* SiO2–Na2O–La2O3 glass (76.5 mol% SiO2, 14.2 mol% Na2O, 9.3 mol% La2O3): r2SCAN+rVV10 (remark: a learned potential made the glass) dens. 3.053 g cm⁻³, elastic modulus 54.9 GPa, average cation coordination 4.70, bond length (mean) 2.016 angstrom, formation energy E_f -3.00 eV atom⁻¹